orthorhombic Ni₄Y₃Si₄ in No. 71 | DFT-r2SCAN | shear modulus: 57 GPa | Young's modulus: 149 GPa
AgCuSe in C2/m | r²SCAN+rVV10 | shear modulus: 15 GPa | Young's modulus: 40 GPa
orthorhombic Sn₂Ta in No. 70 | DFT-r2SCAN | shear modulus: 53 GPa | Young's modulus: 137 GPa
orthorhombic PtRb₂O₂ in No. 71 | DFT-r2SCAN | shear modulus: 27 GPa | Young's modulus: 70 GPa
orthorhombic Al₂CO in No. 33 | DFT-r2SCAN | shear modulus: 92 GPa | Young's modulus: 233 GPa
tetragonal In₂Ir₄EuGe₄ in No. 121 | DFT-r2SCAN | shear modulus: 82 GPa | Young's modulus: 208 GPa
tetragonal Pb₂CdRh₂ in No. 127 | DFT-r2SCAN | shear modulus: 34 GPa | Young's modulus: 93 GPa
trigonal Al₂ZnPtNi₂ in No. 164 | DFT-r2SCAN | shear modulus: 41 GPa | Young's modulus: 115 GPa
rhombohedral PdCsF₆ in No. 148 | r²SCAN+rVV10 | shear modulus: 6 GPa | Young's modulus: 17 GPa
orthorhombic Au₅RhLa₃ in No. 38 | DFT-r2SCAN | shear modulus: 13 GPa | Young's modulus: 36 GPa
rhombohedral CrAl₃Fe₄O₁₂ in No. 146 | r²SCAN+U | shear modulus: 114 GPa | Young's modulus: 293 GPa
tetragonal CuTi₂Sb₃ in No. 115 | DFT-PBE | shear modulus: 51 GPa | Young's modulus: 129 GPa